Calculated properties

| Compound | Case | Method | Remark | Initial-state In 1s core-level binding energy shift relative to the In average in the defect-free film [eV] | Defect-induced initial-state shift in the In 1s binding energy of the same atom [eV] |
|---|---|---|---|---|---|
| In-Ga-O in the amorphous phase (In:Ga at. ratio 3:1) | In atom (bonded to 5 O; to 6 O without the defect; 2.36 Å from the defect) at an O vacancy holding one H (charge +1; as H on metal; the missing O was bonded to 4 In; nearest metals In at 2.2 Å, In at 2.3 Å, In at 2.3 Å, In at 2.4 Å and In at 3.6 Å) | r2SCAN | not checked against measurements; a learned potential made the glass; without the cell's charged background, about 0.2 eV higher per unit of positive charge; with the core hole its sign may differ | 0.43 | 0.49 |
| amorphous oxide with a metal composition of In:Ga:Zn = 3:1:1 | In atom (bonded to 6 O; 3.51 Å from the defect) at an O vacancy (charge +2; the missing O was bonded to 2 In and 1 Ga; nearest metals Ga at 2.1 Å, In at 2.2 Å, In at 2.3 Å, In at 3.1 Å and Zn at 3.4 Å) | r2SCAN | not checked against measurements; a learned potential made the glass; without the cell's charged background, about 0.2 eV higher per unit of positive charge; with the core hole its sign may differ | 0.03 | 0.13 |
| amorphous oxide with a metal composition of In:Ga:Zn = 2:1:2 | In atom (bonded to 5 O; 3.98 Å from the defect) at an O vacancy holding two H (charge 0; as two H on metals; the missing O was bonded to 1 In, 1 Ga and 1 Zn; nearest metals Ga at 1.7 Å, Zn at 2.1 Å, In at 2.2 Å, Zn at 3.4 Å and Ga at 3.5 Å) | r2SCAN | not checked against measurements; a learned potential made the glass; with the core hole its sign may differ | 0.01 | 0.04 |
| In-Ga-O in the amorphous phase (In:Ga at. ratio 1:2) | In atom (bonded to 5 O and 1 H; to 6 O without the defect; 1.97 Å from the defect) at interstitial H (charge -1; as H on metal; nearest metals In at 1.9 Å, In at 2.0 Å, Ga at 3.2 Å, Ga at 3.2 Å and In at 3.5 Å) | r2SCAN | not checked against measurements; a learned potential made the glass; usually not the lowest form at this charge; includes a lasting rearrangement of the glass; without the cell's charged background, about 0.2 eV higher per unit of positive charge; with the core hole its sign may differ | 0.29 | 0.22 |